Computed values

tetragonal Cs2GeI2Br2 (space group I4/mmm, #139) by r2SCAN+rVV10 => electric field gradient Vzz at Cs -2.89 ×10²¹ V/m², ηQ(Cs) 0.00, magnitude of CQ(Cs) 0.239 MHz, highest Cs NQR frequency 0.051 MHz, electric field gradient Vzz at Ge 3.63 ×10²¹ V/m², ηQ(Ge) 0.00
BaSrGa2Al2 (space group P4mm) by DFT-r2SCAN => electric field gradient Vzz at Ba 1.01 ×10²¹ V/m², ηQ(Ba) 0.00, magnitude of CQ(Ba) 5.79 MHz, highest Ba NQR frequency 2.89 MHz, electric field gradient Vzz at Sr 3.23 ×10²¹ V/m², ηQ(Sr) 0.00
monoclinic intermetallic MgAg2Zn2Ga2 (space group C2/m, #12) by DFT-r2SCAN => electric field gradient Vzz at Mg -0.71 ×10²¹ V/m², ηQ(Mg) 0.44, magnitude of CQ(Mg) 3.41 MHz, highest Mg NQR frequency 0.988 MHz, electric field gradient Vzz at Ag -4.75 ×10²¹ V/m², ηQ(Ag) 0.12
orthorhombic Cu2SiSeS2 (space group Imm2, #44) by DFT-r2SCAN => electric field gradient Vzz at Cu 3.06 ×10²¹ V/m², ηQ(Cu) 0.02, magnitude of CQ(Cu) 16.3 MHz, highest Cu NQR frequency 8.13 MHz, electric field gradient Vzz at Si -3.52 ×10²¹ V/m², ηQ(Si) 0.46
tetragonal intermetallic Cr4Mn5Al (space group P4/mmm, #123) by DFT-r2SCAN => electric field gradient Vzz at Al -0.73 ×10²¹ V/m², ηQ(Al) 0.00, magnitude of CQ(Al) 2.58 MHz, highest Al NQR frequency 0.775 MHz
tetragonal La2PdPt4As3 (lanthanum palladium platinum arsenide) (space group P-4m2, #115) by DFT-r2SCAN => electric field gradient Vzz at La 1.23 ×10²¹ V/m², ηQ(La) 0.16, magnitude of CQ(La) 6.12 MHz, highest La NQR frequency 1.31 MHz
hexagonal BaVS3 (space group P63/mmc) by DFT-r2SCAN => electric field gradient Vzz at Ba 6.14 ×10²¹ V/m², ηQ(Ba) 0.00, magnitude of CQ(Ba) 35.0 MHz, highest Ba NQR frequency 17.5 MHz, electric field gradient Vzz at V -1.16 ×10²¹ V/m², ηQ(V) 0.00
monoclinic intermetallic PtGa2Al8 (space group C2/m, #12) by DFT-r2SCAN => electric field gradient Vzz at Ga 4.76 ×10²¹ V/m², ηQ(Ga) 0.02, magnitude of CQ(Ga) 19.7 MHz, highest Ga NQR frequency 9.83 MHz